Computed values

1. Ba4TiSn3Si12O36 in P312: r2SCAN electrons per atom (filled shells, Ba 5p) 5.9, band centre from the valence band top (filled shells, Ba 5p) -10.37 eV, electrons per atom (filled shells, Ti 3d) 1.9, band centre from the valence band top (filled shells, Ti 3d) -3.28 eV, electrons per atom (filled shells, Sn 5s) 0.6, band centre from the valence band top (filled shells, Sn 5s) -7.12 eV
2. AlY2 in Cmcm: r2SCAN electrons per atom (filled shells, Y 4d) 2.1, band centre from the Fermi level (filled shells, Y 4d) -1.36 eV, electrons per atom (filled shells, Al 3p) 2.3, band centre from the Fermi level (filled shells, Al 3p) -1.92 eV